Crystal & Space group & Case & expt. & Functional & Remark & me* [m_0] \\
\hline
ordered GaP₀.₃₇₅As₀.₆₂₅ & P2, no. 3 & -2.25% uniaxial strain along [100], other dimensions held & - & PBEsol & doubtful & 0.07 \\
PbTaSbO₆ & F4̄3m, no. 216 & - & - & LDA+U & - & 0.36 \\
HfWO5 & Pm & +3.6% shear strain between [010] and [001] & - & r²SCAN & - & 0.76 \\
MnSe2O6 & P21/c & +3% uniaxial strain along [001], other dimensions held & - & PBEsol & - & 1.67 \\
TlAsF₆ (thallium hexafluoroarsenate) & R3̄, no. 148 & - & - & r²SCAN & - & 0.88 \\
LaPb₂TaO₆ & Pmm2, no. 25 & - & - & PBEsol & - & 0.40 \\
Hf₂ZrGeO₈ & P2/m, no. 10 & -1.5% biaxial strain in the (001) plane, other dimensions held & - & r²SCAN & - & 0.57 \\
senarmontite (antimony(III) oxide) & - & +1% biaxial strain in the (001) plane, other dimensions held & - & r2SCAN+D3(BJ) & - & 0.58 \\
ordered InTe₀.₅Se₀.₅ & R3m, no. 160 & - & - & r2SCAN+D3(BJ) & - & 0.10 \\
Y2Al3B3N8 & Pm & on the lattice of In2Al3B3N8 & - & r²SCAN & - & 1.36 \\
InAl2PAs2 & I-4m2 & at 2 GPa & - & TPSS & doubtful & 0.15 \\
PbSbAsO₆ & P3̄1c, no. 163 & +1.2% biaxial strain in the (0001) plane & - & PBEsol & - & 0.37 \\
ordered Na₃OBr₀.₅I₀.₅ & P4/mmm, no. 123 & +1% biaxial strain in the (100) plane & - & PBE+D4 & - & 0.28 \\
ordered In₀.₆Al₀.₄As & Imm2, no. 44 & - & - & PBE & - & 0.04 \\
cubic tungsten(VI) oxide & - & +0.5% biaxial strain in the (001) plane & unstrained WO3 (P21/c): electron mass 0.9 m_e (298 K, approximate value) & PBEsol & doubtful & 0.23 \\
Cd₂SeSO₈ & Amm2, no. 38 & +1.6% biaxial strain in the (001) plane & - & PBE+D3(BJ) & - & 0.41 \\